DFT results

crystal; symmetry; functional; result
WRhPd; No. 63; DFT-r2SCAN; "average Bader volume per W atom 13.8 Å³; average Bader volume per Rh atom 14.9 Å³; average Bader volume per Pd atom 14.9 Å³"
NbPt6In; No. 123; DFT-r2SCAN; "plasma frequency 1.88 eV; Fermi-surface rms average of vF 3.78 ×10⁵ m/s; electrical resistivity times electron MFP 62.5 ×10⁻¹⁶ Ω m²; minimum unscreened plasma frequency 1.76 eV; ωp,max 2.08 eV; ρλ product along the best axis 48.9 ×10⁻¹⁶ Ω m²"
Y2Pd2Pt4Si; No. 139; DFT-r2SCAN; density of states at the Fermi energy including spin-orbit interaction 0.45 per eV per atom
MnCo2; No. 164; DFT-r2SCAN; "imaginary dielectric function ε2 (interband only) at 3 eV 14; imaginary dielectric function ε2 (interband only) at 5 eV 7.6"